First-principles data

GGA-PBEsol gives ordered KAuSe1.75S0.25 (Imm2) a harmonic average of the effective mass of holes over crystal directions of 1.637 m0 and a ΔE_mix vs. P4/mbm KAuSe2 and P4/mbm KAuS2 of 1.901 meV atom⁻¹.

r2SCAN meta-GGA predicts that F6In2Ti (C2/m) (remark: doubtful: it relaxed to a cell whose proportions differ from the given one's by over 8%) has a harmonic average of the effective mass of holes over crystal directions of 0.720 m0, a G_Hill of 5.87 GPa, a Young's modulus E in the Hill approximation of 15.22 GPa, a Poisson's ratio νH in the Hill approximation of 0.296 and a longitudinal sound speed in the polycrystalline material of 2.248 km s⁻¹.

WC gives Al2AuCuSe4 (I-4) a harmonic average of the effective mass of holes over crystal directions of 0.270 m0 and a highest zone-center phonon frequency of the computed cell of 368.9 cm-1.

r2SCAN meta-GGA predicts that AsCrSe (P213) has a harmonic average of the effective mass of holes over crystal directions of 0.385 m0, a G_Hill of 60.86 GPa, a Young's modulus E in the Hill approximation of 148.8 GPa, a second-order elastic constant C11 of 188.0 GPa, a second-order elastic constant C12 of 39.85 GPa and a second-order elastic constant C44 of 53.36 GPa.

DFT-LDA gives ordered Mg0.5Zn0.5Sn2O3 (Cm) a harmonic average of the effective mass of holes over crystal directions of 0.634 m0.

DFT-LDA gives a 2D slab of GeS3Sn (P21/c) (2 layers) a harmonic average of the effective mass of holes over crystal directions of 0.754 m0.

r2SCAN meta-GGA gives Cd3ZnS3Te (R3m) a harmonic average of the effective mass of holes over crystal directions of 0.330 m0.

optB88-vdW predicts that AgAuHgO4 (P-1) has a harmonic average of the effective mass of holes over crystal directions of 2.485 m0.

GGA-PBEsol predicts that Mg4O5V (I4/m) (remark: not the ground state; doubtful) has a harmonic average of the effective mass of holes over crystal directions of 2.513 m0.

GGA-PBEsol gives ordered In0.1Ga0.1Al0.8As0.8Sb0.2 (Pm) a harmonic average of the effective mass of holes over crystal directions of 0.232 m0 and a ΔE_mix vs. R3m InAl4As4Sb and R3m GaAl4As4Sb of -1.223 meV atom⁻¹.

DFT-LDA predicts that BeS2Zn (Pmc21) has a harmonic average of the effective mass of holes over crystal directions of 0.564 m0.

r2SCAN meta-GGA predicts that AuRbS2Se (C2/c) has a harmonic average of the effective mass of holes over crystal directions of 1.355 m0.

r2SCAN meta-GGA gives Ba3Lu4O9 (R32) a harmonic average of the effective mass of holes over crystal directions of 1.032 m0.

GGA-PBEsol predicts that BaCr2O8Pb (I-4) has a harmonic average of the effective mass of holes over crystal directions of 1.727 m0 and a ΔE_mix vs. I41/a BaCrO4 and I41/a PbCrO4 of 8.311 meV atom⁻¹.

GGA-PBEsol predicts that ordered MgSe0.25Te0.75 (Amm2) has a harmonic average of the effective mass of holes over crystal directions of 0.435 m0, a G_Hill of 12.42 GPa, a Young's modulus E in the Hill approximation of 33.65 GPa, a Poisson's ratio νH in the Hill approximation of 0.355, a longitudinal sound speed in the polycrystalline material of 3.868 km s⁻¹ and a transverse sound velocity vt of the polycrystalline aggregate of 1.835 km s⁻¹.

r2SCAN+D3(BJ) gives dialuminum triselenide (Cmc21) a harmonic average of the effective mass of holes over crystal directions of 0.749 m0, a G_Hill of 21.59 GPa and a Young's modulus E in the Hill approximation of 54.60 GPa.